{"formula": "MgTe3", "sg": "P-421m", "case": "(100) surface, 11.7 Å film", "xc": "DFT (PBEsol)", "remark": "doubtful: the cells may differ in a second way, such as a distortion that only some of them made, so their differences needn't come from the stated change", "avg. NN distance rNN [Å]": 2.848, "slab thickness between the outermost nuclei [Å]": 10.05, "shortest interatomic distance [Å]": 2.803}
{"formula": "ordered Mg0.8Zn0.2O", "sg": "C2/m, No. 12", "case": "(110) facet, 5.6 Å film", "xc": "DFT (PBEsol)", "avg. NN distance rNN [Å]": 1.932, "slab thickness between the outermost nuclei [Å]": 5.093, "shortest interatomic distance [Å]": 1.866}